Computed values

## Zn/Ta co-substituted anatase TiO₂ with 1 Zn and 2 Ta on the Ti sublattice per 8 f.u., most stable configuration found, fully relaxed cell, Cm symmetry, parent anatase axes a ≤ b
DFT-LDA results
remark: not checked against measurements
cell parameter a: 3.760 angstrom
lattice constant b: 3.774 angstrom
c: 9.784 angstrom
V/Z: 34.71 Å^3
maximum deviation of the cell angles from 90°: 0.2 deg

## polar orthorhombic (Pca21) ZrO2 with Sc on 12.5% of the cation sites and Ta on 12.5% of the cation sites, stress-free, one quasi-random Zr24Sc4Ta4O64 cell, single domain, axis 1 the long one and 3 along the polarization as counted from fluorite
HSE06 hybrid DFT results
remark: not checked against measurements
piezoelectric modulus d33: -1.8 pm/V
piezoelectric modulus d31: -6.9 pm/V
piezoelectric modulus d32: -2.2 pm/V
piezoelectric modulus d15: -5.7 pm/V
piezoelectric modulus d24: 6.7 pm/V
d33,f of a substrate-clamped film along the c axis: -3.92 pm/V

## gaseous HfCl(OH), name: chloro(hydroxo)hafnium
ωB97M-V without VV10//ωB97X-D3(BJ) results
remark: not checked against measurements; the spin-orbit correction may lower a closed shell slightly too much
mean electronic polarisability at zero frequency: 12.1 Å^3

## indium gallium zinc oxide (InGaZnO₄) in P2/m, zinc interstitial (Znᵢ), ordered cation distribution, stable (not metastable) configuration for each charge state
DD-r²SCAN results
remark: the same atoms are lower as another defect; not checked against measurements
min eig(Pij), elastic dipole tensor, q = +2, EF − E_VBM = 0 (positive for expansion): 8.3 eV
second-largest principal value of the elastic dipole tensor Pij at q = +2 with the Fermi level at the valence band edge (positive sign for expansion): 15.7 eV
largest principal value of the elastic dipole tensor in charge state +2 with the Fermi level at the VBM (positive for lattice expansion): 34.2 eV

## CuAu-I Ga₀.₅Al₀.₅As, sodium at an interstitial site (Naᵢ), ordered alloy
DD-RSH-CAM results
remark: this charge state isn't settled
shortest Na–As separation, defect charge -1: 2.64 angstrom

## amorphous SiO₂ with a surface OH density of 4.1 nm⁻², C atom (in a molecule with no bond to the surface; bonded to H, N and C; one of 2 alike) of intact adsorbed pyridine, areal coverage of 0.69 per square nanometer
HSE06 ΔSCF on r²SCAN+rVV10 geometries results
remark: its lab check passed, but had no case like this; one small patch, and a learned potential made the glass; the surface is metastable, as it has a lower form
C 1s core ionization energy (relative to the vacuum level of the surface with no adsorbate, calibrated using one experimental peak): 291.37 eV

## PtAg3 in Pm-3m
PBEsol + Boltzmann transport results
remark: the same calculation in r2SCAN missed its lab check
ρph(295 K): 2.71 μΩ cm
ρph(373 K): 3.39 μΩ cm
ρph(673 K): 5.81 μΩ cm

## Cu2Al3 in P-3m1, (10-10) top surface, current in that plane and perpendicular to [-12-10], single crystal with fully diffuse surfaces
r²SCAN + a Boltzmann size-effect model results
remark: not checked against measurements; its bulk resistivity comes from a calculation that missed its lab check
ρ_film (5 nm, 295 K): 23.6 μΩ cm
ρ_film (10 nm, 295 K): 16.1 μΩ cm
ρ_film (20 nm, 295 K): 11.9 μΩ cm